{"formula": "Ge7Si", "sg": "Cm, #8", "case": "+2.25% [100] uniaxial strain", "xc": "r²SCAN", "a [angstrom]": 13.52, "lattice parameter b [angstrom]": 3.984, "unit cell dimension c [angstrom]": 6.878, "mass density [g/cm³]": 4.890, "⟨dNN⟩ [angstrom]": 2.438, "minimum first-shell distance around Si [angstrom]": 2.418}
{"formula": "AgCo7Ta4", "sg": "R-3m, #166", "xc": "GGA-PBEsol", "cell volume per atom [Å³ per atom]": 12.8}
{"formula": "Al5Fe4Ir", "sg": "P4/mmm, #123", "case": "biaxial ε∥ = +0.8%, (001) plane", "xc": "GGA-PBEsol", "D(E) averaged from about 0.2 eV below to about 0.2 eV above EF [states/eV per atom]": 0.898, "spin polarisation near the Fermi level [%]": -69.16, "maximum site-projected spin moment [Bohr magnetons]": 0.777, "E(ε) − E(0) [meV/atom]": 1.526, "mean in-plane stress σ∥ (positive = tensile) [GPa]": 2.487}
{"formula": "Ir7Nb5", "sg": "Pmm2, #25", "case": "-2.4% [010] uniaxial strain", "xc": "CHGNet 0.3.0 (machine-learned potential)", "remark": "doubtful: it relaxed to a cell whose proportions differ from the given one's by over 8%", "cell volume per atom [Å³ per atom]": 16.2}